First-principles data

| Formula | System | Functional | Remark | Result |
|---|---|---|---|---|
| SiO2 on biaxially strained Si0.75Ge0.25(001) (in-plane lattice constant of Si) | Si dangling bond (backed by two Si and one Ge, a model of the Pb1 centre) near the interface, 1.0 Å into the Si0.75Ge0.25 from interface 1, total charge 0, reaction: Si-H + H2O → Si-OH + H2 | r2SCAN meta-GGA | one path at one site in one model; not checked against measurements | activation barrier in the forward direction 2.07 eV |
| a C dangling bond (backed by three Si) near the interface of SiO2 on the polar faces of 4H-SiC | 0.8 Å into the 4H-SiC from interface 2, the C face, (000-1), of 4H-SiC against SiO2, total charge -1, reaction: C-H + H in a bond of the channel → bare C + H2 | HSE06 hybrid DFT | one path at one site in one model; the bonds that change differ from those named; an end point may not be fully relaxed; more than one step, with one saddle converged; the reactants have a lower arrangement; this method missed its lab check | activation barrier in the forward direction 0.54 eV |
| normally bonded Si-Si pair close to the interface in SiO2-on-Si(001) model 3 | 1.6 Å into the Si from interface 1, total charge 0, reaction: Si-Si + H2O → Si-OH + H-Si | RPBE | one path at one site in one model; may include a change elsewhere in the stack; not checked against measurements | activation barrier in the forward direction 2.95 eV; back-reaction barrier, Eb,rev 3.08 eV; ΔE = E_final − E_initial -0.13 eV |
| near-interface N dangling bond back-bonded to three Ga for SiO2 on polar GaN faces | 1.0 Å into the GaN from interface 2, the N face, (000-1), of GaN against SiO2, total charge 0, reaction: N• + H2 → N-H + H | r2SCAN meta-GGA | one path at one site in one model; the reactants have a lower arrangement; not checked against measurements | activation barrier in the forward direction 0.38 eV |
| O vacancy near the amorphous Al2O3/amorphous InGa3Zn2O8 interface | 4.9 Å into the amorphous InGa3Zn2O8 from interface 1, total charge +2, reaction: H in the O vacancy + H on a nearby anion → the vacancy + H2 | r2SCAN meta-GGA | one path at one site in one model; not checked against measurements | activation barrier in the forward direction 0.98 eV; back-reaction barrier, Eb,rev 0.14 eV; ΔE = E_final − E_initial 0.83 eV |
| Si dangling bond (two Si and one O back bonds) near the interface of HfO2 on Si(001) with a SiO2 interlayer | 0.5 Å into the Si from interface 4, the lower (001) face of Si against SiO2, total charge 0, reaction: Si-H + H2O → Si-OH + H2 | RPBE | one path at one site in one model; more than one step, with one saddle converged; not checked against measurements | activation barrier in the forward direction 2.26 eV |
| threefold-coordinated As with a dangling bond (bonded to one Al, one Ga and one In) near the interface of Al2O3 on As-terminated (001) In0.5Ga0.5As | 1.0 Å into the In0.5Ga0.5As from interface 2, the lower As-terminated (001) face of In0.5Ga0.5As against Al2O3, total charge 0, reaction: As-H → bare As + H in a nearby bond | RPBE | one path at one site in one model; the bonds that change differ from those named; not checked against measurements | activation barrier in the forward direction 1.30 eV |
| regular O site near the interface between amorphous In3GaZn2O8 and amorphous Al2O3 on top of it | 2.1 Å into the amorphous Al2O3 from interface 2, total charge +1, reaction: O-H → H on another O, sought towards the channel's middle | HSE06 hybrid DFT | one path at one site in one model; an end point may not be fully relaxed; not checked against measurements | activation barrier in the forward direction 0.83 eV; back-reaction barrier, Eb,rev 0.25 eV; ΔE = E_final − E_initial 0.57 eV |
| an N vacancy near the interface of Al2O3 on GaN(0001) | 0.9 Å into the GaN from interface 2, the N face, (000-1), of GaN against Al2O3, total charge +2, reaction: H in the N vacancy → the vacancy + H on a nearby anion | HSE06 hybrid DFT | one path at one site in one model; not checked against measurements | activation barrier in the forward direction 1.99 eV |
| trivalent Ge center back-bonded to two Ge atoms and one O atom near the Ge(001)/GeO2 interface | 0.9 Å into the Ge from interface 1, total charge 0, reaction: Ge-H → bare Ge + H in a nearby bond | HISS | one path at one site in one model; not checked against measurements | activation barrier in the forward direction 2.26 eV; back-reaction barrier, Eb,rev 0.71 eV; ΔE = E_final − E_initial 1.55 eV |
| regular Hf-O bonding site near the all-amorphous interface of HfO2 on InGaZnO4 | 2.3 Å into the amorphous HfO2 from interface 1, total charge 0, reaction: Hf-O + H2 → Hf-H + H-O | RPBE | one path at one site in one model; not checked against measurements | activation barrier in the forward direction 0.36 eV; back-reaction barrier, Eb,rev 0.29 eV; ΔE = E_final − E_initial 0.06 eV |
| threefold-coordinated Si with back bonds to one Ge, one O and one Si near the interface of HfO2/SiO2 on Si-strained Si0.75Ge0.25(001) | 0.6 Å into the Si0.75Ge0.25 from interface 1, the upper (001) face of Si0.75Ge0.25 against SiO2, total charge 0, reaction: Si-H + H′2 → Si-H′ + HH′ | r2SCAN meta-GGA | one path at one site in one model; more than one step, with one saddle converged; the same calculation in HSE06 missed its lab check | activation barrier in the forward direction 1.81 eV; back-reaction barrier, Eb,rev 2.14 eV |
| O vacancy near the amorphous HfO2/amorphous InGaZn4O7 interface | 2.9 Å into the amorphous InGaZn4O7 from interface 2, total charge +1, reaction: H in the O vacancy → the vacancy + H on a nearby anion | HISS | one path at one site in one model; an end point may not be fully relaxed; may include a change elsewhere in the stack; more than one step, with one saddle converged; not checked against measurements | activation barrier in the forward direction 1.30 eV; back-reaction barrier, Eb,rev 0.78 eV |
| a regular Hf-O bond near the interface of amorphous HfO2 on amorphous SiO2 | 2.1 Å into the amorphous HfO2 from interface 1, total charge 0, reaction: Hf-O + H2 → Hf-H + H-O | HISS | one path at one site in one model; not checked against measurements | activation barrier in the forward direction 1.99 eV; back-reaction barrier, Eb,rev 0.34 eV; ΔE = E_final − E_initial 1.65 eV |
| near-interface N dangling bond back-bonded to two Si and one Ga for Si3N4 on polar Al0.25Ga0.75N faces | 1.1 Å into the amorphous Si3N4 from interface 1, the metal face, (0001), of Al0.25Ga0.75N against Si3N4, total charge 0, reaction: N-H + H′2 → N-H′ + HH′ | r2SCAN+rVV10 | one path at one site in one model; an end point may not be fully relaxed; more than one step, with one saddle converged; the path dips below its start; not checked against measurements | activation barrier in the forward direction 1.61 eV |
| near-interface N-Si2 dangling bond in the Si4O5N2/Si(001) system | 3.7 Å into the amorphous Si4O5N2 from interface 2, total charge 0, reaction: N-H + H′2 → N-H′ + HH′ | HISS | one path at one site in one model; not checked against measurements | activation barrier in the forward direction 3.58 eV; back-reaction barrier, Eb,rev 3.44 eV; ΔE = E_final − E_initial 0.14 eV |
| As dangling bond (backed by two Ga and one As) near the interface of Al2O3 on As-terminated GaAs(001) | 1.2 Å into the GaAs from interface 1, the upper As-terminated (001) face of GaAs against Al2O3, total charge +1, reaction: As-H + H in a bond of the channel → bare As + H2 | r2SCAN meta-GGA | one path at one site in one model; a route with other bond changes is lower; the bonds that change differ from those named; not checked against measurements | activation barrier in the forward direction 1.96 eV |
| a regular Hf-O bond near the interface of amorphous HfO2 on amorphous InGa3Zn2O8 | 1.6 Å into the amorphous HfO2 from interface 2, total charge 0, reaction: Hf-O + HF → Hf-F + H-O | HISS | one path at one site in one model; the start was held apart, and is no minimum; a doubtful saddle; no saddle lies above both ends; more than one step, with one saddle converged; not checked against measurements | activation barrier in the forward direction 0.00 eV |
| an O vacancy near the interface of amorphous SiO2 on amorphous InGaZnO4 | 2.2 Å into the amorphous InGaZnO4 from interface 2, total charge 0, reaction: the O vacancy + H2 → 2 H on its cations | r2SCAN+rVV10 | one path at one site in one model; an end point may not be fully relaxed; not checked against measurements | activation barrier in the forward direction 0.88 eV |
| near-interface Si dangling bond with three N back-bonds at Si3N4 on both polar faces of GaN | 1.0 Å into the amorphous Si3N4 from interface 2, the N face, (000-1), of GaN against Si3N4, total charge 0, reaction: Si-H + H′2 → Si-H′ + HH′ | r2SCAN meta-GGA | one path at one site in one model; not checked against measurements | activation barrier in the forward direction 1.76 eV; back-reaction barrier, Eb,rev 2.47 eV; ΔE = E_final − E_initial -0.71 eV |
| a regular Al-O bond near the interface of Al2O3 on Al0.25Ga0.75N(0001) | 1.6 Å into the amorphous Al2O3 from interface 1, the Ga face, (0001), of Al0.25Ga0.75N against Al2O3, total charge 0, reaction: Al-O + H2 → Al-H + H-O | RPBE | one path at one site in one model; not checked against measurements | activation barrier in the forward direction 0.49 eV |
| Si dangling bond (backed by two O and one Ge) near the interface of SiO2 on Ge(001) | 1.1 Å into the amorphous SiO2 from interface 2, total charge 0, reaction: Si• + HF → Si-F + H | LC-ωPBE | one path at one site in one model; the released atom ends up bonded, not free; not checked against measurements | activation barrier in the forward direction 0.41 eV |